clean Si(001)-(2×1) surface, band of the antisymmetric deformation of SiH3 bonded to Si (mixed with the scissor of SiH2 bonded to C and Si; 2 modes per cell) at the reacting site after the step Si2H6(g) → Si2H5* + H* (at the two atoms of one dimer (bare Si and bare C)), simulation cell of 2.4 nm² by PBEsol (remark: not checked against measurements; the product may have lower forms; rough, from few k-points) -> infrared intensity (per cell, summed over both in-plane directions) 98 km/mol
α-cristobalite SiO2(101) with 4.9 single silanols per nm², band of the O-H stretch of hydrogen-bonded OH bonded to Si (one mode per cell) at the reacting site after the step Hf-O-H* + SiH3(NiPr2) → Hf-O-SiH3* + HNiPr2 (earlier: HfCl4 binds at O-H and loses Cl as HCl, then H2O replaces the grafted group's Cl with OH, releasing HCl (three times)), 1.6 nm² cell by PBEsol (remark: not checked against measurements; the product may have lower forms) -> infrared intensity (per cell, field normal to the surface) 300 km/mol
NH$_2$/NH-terminated β-Si$_3$N$_4$(0001) (6.0 NH$_2$ nm⁻², 6.0 NH nm⁻²), band of the scissor of NH2 bonded to Si (3 modes per cell) at the reacting site before the step N-H* + Hf(OMe)4 → N-Hf(OMe)3* + MeOH, simulation cell of 1.5 nm² by PBEsol (remark: not checked against measurements) -> infrared intensity (per cell, field normal to the surface) 91 km/mol